Computed values

Formula, Space group, Case, Method, Remark, ¹³C isotropic hyperfine parameter a_iso [MHz], b(¹³C) (where A∥ = a + 2b) [MHz], Atomic spin population (Voronoi partitioning) [electrons]
4H-SiC, -, "F incorporated on the C sublattice complexed with vanadium incorporated on the Si sublattice, 4H polytype, charge +1, spin 3/2, on the hexagonal site of C and the quasi-cubic site of Si, about C1 symmetry, nucleus: C with 3 Si at 1.85 to 1.86 Å and 1 V at 2.03 Å, 2.03 Å from the atom with the most spin", PBEsol on HSE06 geometries, this charge is never the stable one; a state with opposed spins is lower; the ground state is unsure, -9.35, 0.27, 0.000
C, Fd-3m, "Zn on C's site, charge +1, spin 3/2, about Td symmetry, nucleus: C with 3 C at 1.50 Å and 1 Zn at 1.82 Å, with the most spin, mean of 4 alike", PBEsol on HSE06 geometries, -, 9.03, 12.7, 0.320
beta-Ga2O3, C2/m, "C–Fe complex (C_O–Fe_Ga), charge +1, spin 2, on the Ga site with 6 O at a mean 2.00 Å and the O site with 3 Ga at a mean 1.87 Å, about Cs symmetry, nucleus: C with 1 O at 1.44 Å, 2 Ga at 1.99 Å and 1 Fe at 2.09 Å, part of the defect, 2.09 Å from the atom with the most spin", PBEsol on HSE06 geometries, may be spin-contaminated, -8.70, -4.31, -0.142